When LaCu3O4 [No. 223] (at 12 gigapascals) is calculated with DFT-r2SCAN, the volume is 11 Å³/atom.
When CdHgSe2 [R3m] is calculated with Stillinger-Weber (force field), the volume is 28 Å³/atom.
We ran r2SCAN+D3(BJ) on ordered Ga0.625Al0.375Se0.625S0.375 [No. 156] (at 3 gigapascals) and found that its volume is 22 Å³/atom.
We ran PET-MAD-S 1.6 (machine-learned potential) on Ge2Si5C [No. 156] and found that its volume is 18 Å³/atom.
When ordered PtSe0.5S0.5 [No. 123] is calculated with DFT-r2SCAN, the volume is 17 Å³/atom.
We ran DFT-r2SCAN on Ca3Cu3Ga6Sn2Si [C2] and found that its volume is 20 Å³/atom.
When 1T-silicon ditelluride (uniaxial strain ε = -3% along [11-20]) is calculated with BEEF-vdW, the volume is 29 Å³/atom.
When Sc2Ti2PSb [I4mm] is calculated with DFT-PBEsol, the volume is 18 Å³/atom.
When IrPt4Ag3 [No. 156] (under biaxial strain of +1% in the (0001) plane) is calculated with DFT-PBEsol, the volume is 16 Å³/atom.
When Ru2Al3 [No. 139] (at 7.5 gigapascals) is calculated with DFT-r2SCAN, the volume is 13 Å³/atom.
We ran DFT-r2SCAN on ordered CdSiP0.5As1.5 [No. 8] (50% unlike-species pairs, P1 ordering) and found that its volume is 24 Å³/atom.
When Ni12AlAgCu2 [No. 2] (under biaxial strain of +3% in the (010) plane) is calculated with DFT-r2SCAN, the volume is 11 Å³/atom.